First-principles data

r2SCAN meta-GGA run on tungsten (100) surface (bcc) with one chemisorbed or physisorbed aluminum atom per cell, A = 161 Å² per surface cell (remark: the bare face reconstructs in this cell) finished: d_W-Al (mean, added atom–substrate bonds) = 2.71 Å